Calculated properties

Task: estimate the TASK result for interstitial H near the interface of amorphous HfO2 on amorphous SiO2 (4.0 Å into the amorphous HfO2 from interface 1, bonded to 1 O at charge +2, bonded to 3 Hf at charge -1) (remark: one site in one model; a metastable level in HSE06; the glass itself may hold the carrier; the H stays a proton, with its electrons on the stack's own atoms; the same calculation in HSE06 missed its lab check).
Answer: trap energy E_T − E_V for the +1/0 transition, with respect to the a-HfO2 valence band 5.22 eV